DFT results

Si(110) surface with its remaining dangling bonds terminated by H, reaction AsH2C(CH3)3(g) → AsHC(CH3)3* + H* (dissociative adsorption) at two bonded surface atoms (bare Si and bare Si), 1.25 nm² cell
functional: HSE06-D3(BJ)//r2SCAN+rVV10 with a CCSD(T) cluster correction
remark: not checked against measurements
ΔE_ads before reaction (negative if bound): -1.28 eV
reaction energy with the separated reactants as the zero of energy, to the product: -2.37 eV

gaseous ZrI3⁻, triplet, anion of: zirconium triiodide
functional: ωB97X-D3(BJ)
remark: a ground state's spin is unsure
shortest central atom–ligand distance d(Zr–I): 2.753 Å
largest Zr–I separation between centre and ligand: 2.776 Å
smallest ∠(I–Zr–I): 109 deg
largest iodine–zirconium–iodine bond angle: 125 deg

gas-phase dissociative electron attachment e⁻ + ZnMeCl → ZnMe + Cl⁻
functional: CCSD(T)//ωB97X-D3(BJ)
remark: not checked against measurements
Eth (thermochemical, 0 K): 1.23 eV

reaction RhH(PF3)4(g) + Al(C2H5)3(g) → RhAl(s) + 4 PF3(g) + 3 C2H4(g) + 2 H2(g)
functional: CCSD(T) with measured sublimation enthalpies and rev-vdW-DF2's formation energy of the solid
ΔH_298K for the reaction: 2.04 eV

gas-phase dissociative ionization e⁻ + MoCl4(NEtMe) → MoCl4 + NEtMe⁺ (rearranged) + 2 e⁻
functional: PBE0-D3(BJ)//ωB97X-D3(BJ)
remark: not checked against measurements
Eth (thermochemical, 0 K): 7.03 eV

amorphous WO₃ slab with a surface OH density of 4.1 per nm², modeling the native oxide on tungsten, reaction OH* + Hacac → acac* + H2O (Hacac = acetylacetone (enol)), 1.46 nm² cell
functional: optB88-vdW//r2SCAN+rVV10
remark: not checked against measurements; one patch of a glass that a learned potential made; other bonds change too
adsorbed-product state energy with respect to the isolated reactants: -0.14 eV
energy of the separated products relative to the separated reactants: 0.44 eV
reaction energy for desorption of the gaseous product: 0.59 eV

calcium–scandium neutral-atom pair in isolation, lowest electronic state found, relative to the separate atoms
functional: scalar-relativistic CCSD(T)
remark: not checked against measurements
energy relative to the separated atoms at R = 0.25 Å: 5194.5 eV
energy relative to the separated atoms at R = 0.3 Å: 3419.1 eV
energy relative to the separated atoms at R = 0.35 Å: 2343.9 eV
energy relative to the separated atoms at R = 0.4 Å: 1657.9 eV
energy relative to the separated atoms at R = 0.45 Å: 1204.0 eV
energy relative to the separated atoms at R = 0.5 Å: 900.0 eV

bare Ru(0001), ordered monolayer of the alkyne C20H38 (R-C≡CH → RCC* + ½ H2, R = octadecyl), 5.29 molecules per nm², 1 per cell
functional: rev-vdW-DF2
remark: this kind of calculation missed its lab check
monolayer height, measured from the uncoated surface's highest atom to the molecules' highest atom with H omitted: 24.7 Å

amorphous indium-zinc oxide (1:1 In:Zn), O atom (bonded to 3 In and 1 Zn; 3.37 Å from the defect) at an O vacancy holding one H (charge +1; as H on metal; the missing O was bonded to 4 In; nearest metals In at 2.1 Å, In at 2.2 Å, In at 2.8 Å, Zn at 3.2 Å and In at 3.2 Å)
functional: HSE06 on r2SCAN geometries
remark: such values missed their lab check; a learned potential made the glass; includes a lasting rearrangement of the glass
C_Q(¹⁷O): -2.55 MHz

the aqueous cleavage of the Si-Si bond of SiH2(OH)-Si(GeH3)3 (a cluster model of SiGe) by water, 3 further explicit waters, in pure water, direct path with no adduct
functional: r2SCAN-D4/SMD//B3LYP-D4
remark: this method missed its lab check; the change with temperature is unreliable
log₁₀(k_TST/s⁻¹) per bond (pure H₂O, 80 °C): -0.4
log₁₀(k_TST/s⁻¹) per bond (pure H₂O, 160 °C): 0.3

tetragonal dihafnium silicide [I4/mcm]
functional: PBEsol
remark: not checked against measurements
Sharvin conductance per unit area through the (001) plane: 0.551 ×10¹⁵ S/m²
Sharvin conductance per unit area through the (100) plane: 0.299 ×10¹⁵ S/m²
Sharvin conductance per unit area through the (110) plane: 0.293 ×10¹⁵ S/m²
Sharvin conductance per unit area through the (101) plane: 0.482 ×10¹⁵ S/m²
Sharvin conductance per unit area through the (111) plane: 0.440 ×10¹⁵ S/m²
mean ballistic G/A, averaged over all planes: 0.401 ×10¹⁵ S/m²

C_Si–H complex near the interface between SiO₂ and the polar faces of 4H-SiC, 0.8 Å into the 4H-SiC from interface 1, the Si face, (0001), of 4H-SiC against SiO2
functional: HSE06
remark: one site in one model; a metastable level; the passivant doesn't stay bonded at the defect; includes a wider rearrangement of the stack; its depth differs with its charge; this method missed its lab check
trap energy ET − EV for the +3/+2 transition, with EV of 4H-SiC: 0.83 eV